A Mg atom (bonded to 3 C, and to 3 O of the surface) of intact adsorbed MgCp2 on clean m-HfO2(-111) (surface coverage 0.76 nm⁻²) was studied in r2SCAN+rVV10 (remark: partly dissociated, with a bond stretched by over 18%), where its length of the shortest magnesium–carbon bond equals 2.36 Å, its distance from Mg to its farthest bonded C neighbor equals 2.42 Å, its closest Mg–O contact distance to the surface equals 1.92 Å, its max. Mg-O bond length (adsorbate-substrate) equals 2.14 Å and its height relative to the topmost heavy atom of the surface before adsorption equals 0.8 Å.